First-principles data

At the DFT (r2SCAN) level, a (110)-oriented surface of zirconium titanium carbide (ZrTi2C3) (space group I4/mmm) (8.9 Å film) shows a work function of 4.1 eV.

At the DFT (PBEsol) level, As_Si (site 2 of 2) in dimagnesium silicide (space group P-62m) (1 in 18) shows a density of states within about 0.4 eV of the Fermi level of 0.238 states/eV per atom.

At the PET-MAD-S 1.6 (machine-learned potential) level, Mg_Ca (q = 0) in calcium magnesium zinc germanide (Ca2MgZn4Ge3) (space group P-4m2) (30-atom cell, from the pure elements) shows a formation energy of 2.0 eV.

At the DFT (LDA) level, the (110) surface of ScAuAgGa (space group F-43m) (9.2 Å film) (remark: doubtful: it includes the strain energy of another functional's geometry) shows a surface energy of 1.3 J/m².

At the optB88-vdW level, I substituting for S (site 1 of 3) in MoSTe (space group P3m1) (1 in 12) (remark: doubtful: it includes the strain energy of another functional's geometry) shows a substitution energy of 1.6 eV.

According to DFT (r2SCAN), CaLaPdAg intermetallic (space group Pm) has a volume of 26 Å³ per atom.

At the DFT (r2SCAN) level, V_Pd (q = 0) (site 4 of 6) in Pd9GaSn2 intermetallic (space group I4mm) (24-atom cell) shows a density of states within about 0.4 eV of the Fermi level of 0.374 states/eV per atom.

At the HLE16 level, the (100) surface of In2Ga3As3Sb2 (space group Imm2) (8.5 Å film) shows an ionization energy of 6.0 eV.

At the hybrid DFT (HSE06) level, Cl substituting for Br in a sheet of ZrS2Br2 (6.25% Cl) shows a calculated widest gap near the Fermi level of 2.515 eV and a calculated gap between filled and empty levels of 2.515 eV.

According to vdW-DF2, P_O (next to 4 Sn) in a sheet of tin copper oxide (Sn3CuO4) (1 in 16) (remark: doubtful: it includes the strain energy of another functional's geometry) has a substitution energy of 5.3 eV.

According to DFT (r2SCAN), SiGe3O8 (space group P21212) has an electron effective mass of 0.48 electron masses.

According to HSE12, the (11-20) surface of Y4Ag2InGa (space group R-3m) (12.8 Å film) has a calculated band gap of 0.0 eV.

According to DFT (r2SCAN), a (11-20)-oriented AlInAsSb surface (space group R3m) (10.8 Å film) has an ionization energy of 5.0 eV.

At the rVV10 level, Ti_Bi (7-fold site) in Bi2OSF2 (space group Pmc2_1) (1 in 8) shows a calculated widest gap near the Fermi level of 1.602 eV and a calculated gap between filled and empty levels of 0.116 eV.

At the DFT (r2SCAN) level, tin magnesium oxide (Sn2MgO3) (space group Pmn2_1) shows a median energy of the optical transitions of 4.332 eV.

According to DFT (PBEsol), a (11-20)-oriented surface of RuCo2Ni2Al5 intermetallic (space group Cm) (8.1 Å film) has a magnetic moment of 0.0 μB per atom.